Simulation summary

Task: estimate the r²SCAN result for Au replacing Si (AuSi) in β-Si3N4 [P6_3/m, No. 176] (most stable geometry for each charge state) (remark: not checked against measurements).
Answer: relaxation volume ΔV_rel of the -3 charge state, Fermi energy at the valence band edge 13.8 Å^3, relaxation volume (charge state -3, electron reservoir at the CBM) 6.9 Å^3, biaxial strain coefficient of the formation energy ((001) plane, tensile strain positive) in charge state -3, Fermi energy at the valence-band maximum -333 meV/%, strain derivative of the defect formation energy for uniaxial stress along [100] (tensile strain positive), charge state -3, E_F at the VBM, minimum over defect orientations -169 meV/% and strain coefficient of the formation energy (tension positive) for uniaxial loading along [100] with free lateral relaxation, most positive over orientations, charge -3, Fermi level at E_V 15 meV/%

Task: estimate the DD-r2SCAN result for Li on Ga's site next to Li on Ga's site in beta-Ga2O3 [C2/m] (in its lowest form at each charge) (remark: not checked against measurements).
Answer: relaxation volume ΔV_rel of the -1 charge state, Fermi energy at the valence band edge 6.2 Å^3 and relaxation volume (charge state -1, electron reservoir at the CBM) -1.0 Å^3

Task: estimate the r²SCAN result for Rh replacing Ni (RhNi) in NiAl [Pm-3m, No. 221].
Answer: point-defect relaxation volume from a 216-site supercell calculation 3.9 Å^3, shortest defect–Al distance 2.52 Å and Bader net charge of the rhodium atom forming the defect -2.84 e

Task: estimate the GGA-PBEsol result for interstitial F in BN [F-43m] (in the lowest form on its migration path) (remark: depends on the cell's size; not checked against measurements).
Answer: relaxation volume ΔV_rel of the -1 charge state, Fermi energy at the valence band edge 11.7 Å^3 and relaxation volume (charge state -1, electron reservoir at the CBM) 11.3 Å^3

Q: What does DD-r2SCAN give for the H-C pair (H(i)–C(Si)) in Si (most stable geometry for each charge state)?
A: The relaxation volume ΔV_rel of the +1 charge state, Fermi energy at the valence band edge is -9.9 Å^3, the relaxation volume (charge state +1, electron reservoir at the CBM) is -12.6 Å^3, the biaxial strain coefficient of the formation energy ((001) plane, tensile strain positive) in charge state +1, Fermi energy at the valence-band maximum is 78 meV/%, the strain derivative of the defect formation energy for uniaxial stress along [110] (tensile strain positive), charge state +1, E_F at the VBM, minimum over defect orientations is -5 meV/% and the strain coefficient of the formation energy (tension positive) for uniaxial loading along [110] with free lateral relaxation, most positive over orientations, charge +1, Fermi level at E_V is 77 meV/%.

Task: estimate the r²SCAN result for interstitial K in monoclinic ZrO2 [P21/c] (in the lowest form on its migration path) (remark: a rival form or path lies close; not checked against measurements).
Answer: relaxation volume ΔV_rel of the +1 charge state, Fermi energy at the valence band edge 15.8 Å^3 and relaxation volume (charge state +1, electron reservoir at the CBM) 15.9 Å^3

Task: estimate the RPBE result for the Sn–vacancy pair (VMo–SnMo) in Mo (lowest-energy state along the hop path) (remark: the same calculation in PBEsol missed its lab check).
Answer: relaxation volume ΔV_rel -1.6 Å^3

Q: What does r²SCAN give for the vacancy-F pair (VAl–FO) in theta-Al2O3 (most stable geometry for each charge state) (remark: not checked against measurements)?
A: The relaxation volume ΔV_rel of the -2 charge state, Fermi energy at the valence band edge is -2.5 Å^3, the relaxation volume (charge state -2, electron reservoir at the CBM) is -16.8 Å^3, the biaxial strain coefficient of the formation energy ((001) plane, tensile strain positive) in charge state -2, Fermi energy at the valence-band maximum is 218 meV/% and the formation energy change per unit tensile strain under [100] uniaxial stress, q = -2, E_F at the valence band maximum is -48 meV/%.